Simulation summary

crystal; space group; case; method; result
In2SnGeTe4; P-1; P2/m-ordered; r2SCAN; density of states within about 0.4 eV of the Fermi energy 0.368 states/eV per atom
PtPd3Fe4; I4/mmm; alternating spin-up and spin-down (110) planes; r2SCAN; "density of states within about 0.4 eV of the Fermi energy 0.766 states/eV per atom; largest single-site spin moment (m_max) 3.165 μB"
ScRhPb; Pnma; -; r2SCAN+SOC; density of states within about 0.4 eV of the Fermi energy 0.471 states/eV per atom
Hf5Ga4; P6_3/mcm; lattice fixed to that of Hf5Al4; HSE06; "density of states within about 0.4 eV of the Fermi energy 0.691 states/eV per atom; second-order elastic constant C11 185.9 GPa; second-order elastic constant C12 103.1 GPa; second-order elastic constant C13 72.16 GPa; second-order elastic constant C33 171.6 GPa; second-order elastic constant C44 -46.35 GPa"